Simulation summary

mBEEF gives Hf-site Bi in HfSe (#109) (1 out of 18) (remark: doubtful: the moment doesn't fit the electron count, so bands are partly filled on this k-mesh) a net magnetic moment of the simulation cell (spin only) of 0.630 Bohr magnetons and a maximum atom-resolved spin moment of 0.086 Bohr magnetons.
r²SCAN+D3(BJ) gives Se-site Cl (site 3 of 7) in InGa7TeSe7 (#156) (1 out of 21) (remark: doubtful) a net magnetic moment of the simulation cell (spin only) of 0.333 Bohr magnetons and a maximum atom-resolved spin moment of 0.024 Bohr magnetons.
HISS predicts that a neutral Te monovacancy (site 3 of 5) in TiPt4Se5Te5 (#156) (simulation box of 45 atoms) (remark: doubtful) has a net magnetic moment of the simulation cell (spin only) of 0.477 Bohr magnetons.
TASK predicts that Si-site Al in ZnTiSiO5 (#9) (1 out of 4) has a net magnetic moment of the simulation cell (spin only) of 1 Bohr magnetons and a maximum atom-resolved spin moment of 0.708 Bohr magnetons.
HSE06 predicts that Ni3Au (I4/mmm) (remark: doubtful: the run may have ended in a false, metastable or unconverged electronic or spin state) has a net magnetic moment of the simulation cell (spin only) of 12.66 Bohr magnetons and a maximum atom-resolved spin moment of 1.040 Bohr magnetons.
PBEsol predicts that a neutral Al monovacancy (site 2 of 2) in ScIn2Al2N5 (#8) (simulation box of 30 atoms) has a net magnetic moment of the simulation cell (spin only) of 0.923 Bohr magnetons and a maximum atom-resolved spin moment of 0.277 Bohr magnetons.
r²SCAN+D3(BJ) gives Ni-site In in O1-NiO2 (1 out of 9) a net magnetic moment of the simulation cell (spin only) of 1 Bohr magnetons and a maximum atom-resolved spin moment of 0.162 Bohr magnetons.
r2SCAN predicts that Fe substituting for Ga (site 2 of 5) in Ga5Al3N7P (P3m1) (20% Fe) (remark: doubtful: the moment doesn't fit the electron count, so bands are partly filled on this k-mesh) has a net magnetic moment of the simulation cell (spin only) of 4.403 Bohr magnetons and a maximum atom-resolved spin moment of 3.811 Bohr magnetons.
LDA gives a neutral Al monovacancy in Y2Sc3AlN6 (#5) (simulation box of 48 atoms) (remark: doubtful: the moment doesn't fit the electron count, so bands are partly filled on this k-mesh) a net magnetic moment of the simulation cell (spin only) of 0.757 Bohr magnetons and a maximum atom-resolved spin moment of 0.210 Bohr magnetons.
GAM predicts that a neutral Pt monovacancy in a sheet of SnPt2O6 (simulation box of 27 atoms) (remark: doubtful: the moment doesn't fit the electron count, so bands are partly filled on this k-mesh) has a net magnetic moment of the simulation cell (spin only) of 0.674 Bohr magnetons and a maximum atom-resolved spin moment of 0.121 Bohr magnetons.
r2SCAN gives a neutral Al antisite on the P site (site 5 of 6) in In6AlP6Sb (#160) (simulation box of 42 atoms) (remark: doubtful: the moment doesn't fit the electron count, so bands are partly filled on this k-mesh) a net magnetic moment of the simulation cell (spin only) of 1.111 Bohr magnetons and a maximum atom-resolved spin moment of 0.177 Bohr magnetons.
PBEsol gives Fe-site Rh in FeGa3 (#136) (1 out of 8) (remark: doubtful: the moment doesn't fit the electron count, so bands are partly filled on this k-mesh) a net magnetic moment of the simulation cell (spin only) of 0.852 Bohr magnetons and a maximum atom-resolved spin moment of 0.327 Bohr magnetons.
r²SCAN+rVV10 predicts that a neutral Sr monovacancy in SrCuF4 (#140) (simulation box of 24 atoms) has a net magnetic moment of the simulation cell (spin only) of 2 Bohr magnetons and a maximum atom-resolved spin moment of 0.523 Bohr magnetons.
r²SCAN+rVV10 predicts that Li-site Pb in LiMnO2 (#70) (1 out of 8) has a net magnetic moment of the simulation cell (spin only) of 1 Bohr magnetons and a maximum atom-resolved spin moment of 4.322 Bohr magnetons.
r²SCAN+D3(BJ) predicts that Nb-site Ga in cation-ordered rock salt Li3NbO4 (1 out of 4) has a net magnetic moment of the simulation cell (spin only) of 2 Bohr magnetons and a maximum atom-resolved spin moment of 0.569 Bohr magnetons.
r2SCAN gives Li-site Mg (site 3 of 3) in Li3TaO4 (#13) (1 out of 12) a net magnetic moment of the simulation cell (spin only) of 0.999 Bohr magnetons and a maximum atom-resolved spin moment of 0.337 Bohr magnetons.
optB88-vdW gives a neutral Sb monovacancy (7-fold site) in MnSb4Se7 (#12) (simulation box of 36 atoms) (remark: not the ground state) a net magnetic moment of the simulation cell (spin only) of 12 Bohr magnetons and a maximum atom-resolved spin moment of 4.066 Bohr magnetons.
r2SCAN gives S-site I (site 2 of 2) in K2CdSnS4 (#5) (with 25% iodine) a net magnetic moment of the simulation cell (spin only) of 1 Bohr magnetons and a maximum atom-resolved spin moment of 0.201 Bohr magnetons.
LDA predicts that Si-site Nb in CdI2-type SiS2 (#164) (with 11.1% niobium) (remark: doubtful) has a net magnetic moment of the simulation cell (spin only) of 0.209 Bohr magnetons and a maximum atom-resolved spin moment of 0.078 Bohr magnetons.
r2SCAN gives a neutral O monovacancy (next to 1 Hf and 2 Mo) in HfMoO4 (#65) (simulation box of 24 atoms) a net magnetic moment of the simulation cell (spin only) of 8 Bohr magnetons and a maximum atom-resolved spin moment of 1.243 Bohr magnetons.
r²SCAN+D3(BJ)-ATM predicts that O-site Se (site 3 of 6) in ZnIn2VO6 (#1) (1 out of 18) has a net magnetic moment of the simulation cell (spin only) of 3 Bohr magnetons and a maximum atom-resolved spin moment of 0.809 Bohr magnetons.
TM gives S-site Sb in beta-GaS (1 out of 16) (remark: doubtful) a net magnetic moment of the simulation cell (spin only) of 0.431 Bohr magnetons and a maximum atom-resolved spin moment of 0.105 Bohr magnetons.
PBEsol predicts that a neutral Br vacancy (site 3 of 3) in Cs5Nb2S4Br9 (Immm) (40-atom cell) has a net magnetic moment of the simulation cell (spin only) of 1 Bohr magnetons and a maximum atom-resolved spin moment of 0.594 Bohr magnetons.
r²SCAN+rVV10 gives W-site Sb in WMo2VTe8 (#187) (1 out of 4) (remark: doubtful: the moment doesn't fit the electron count, so bands are partly filled on this k-mesh) a net magnetic moment of the simulation cell (spin only) of 4.34 Bohr magnetons and a maximum atom-resolved spin moment of 1.268 Bohr magnetons.